triclinic MnO<sub>6</sub>V<sub>2</sub>Zr (P1) was studied in r²SCAN+U, where its DOS effective mass m<sub>d</sub>* of the conduction band equals 4.0 m_0, its effective density of states in the conduction band at room temperature equals 2e+20 cm^-3, its gap to the next-higher conduction band in the same spin channel equals 0.25 eV, its exchange splitting between the conduction band minima of the two spin channels equals 0.98 eV, its effective hole mass equals 6.1 m_0 and its hole density-of-states effective mass equals 5.3 m_0.
Pu(NO2)3 (R3m) was studied in r2SCAN, where its DOS effective mass m<sub>d</sub>* of the conduction band equals 12 m_0, its effective density of states in the conduction band at room temperature equals 1e+21 cm^-3, its gap to the next-higher conduction band in the same spin channel equals 0.00 eV, its effective hole mass equals 40 m_0, its hole density-of-states effective mass equals 17 m_0 and its effective valence band density of states (300 K) equals 1.7e+21 cm^-3.
CsNaSn2Br6 (R3) was studied in r²SCAN+rVV10, where its DOS effective mass m<sub>d</sub>* of the conduction band equals 1.5 m_0, its effective density of states in the conduction band at room temperature equals 4.5e+19 cm^-3, its energy difference between the first and second conduction bands equals 0.06 eV, its effective hole mass equals 0.35 m_0, its hole density-of-states effective mass equals 0.34 m_0 and its effective valence band density of states (300 K) equals 4.9e+18 cm^-3.
Rb2Pb2Se2S (C2/m) was studied in r²SCAN+rVV10, where its DOS effective mass m<sub>d</sub>* of the conduction band equals 0.67 m_0, its effective density of states in the conduction band at room temperature equals 1.4e+19 cm^-3, its energy difference between the first and second conduction bands equals 0.75 eV, its effective hole mass equals 0.81 m_0, its hole density-of-states effective mass equals 2.1 m_0 and its effective valence band density of states (300 K) equals 7.8e+19 cm^-3.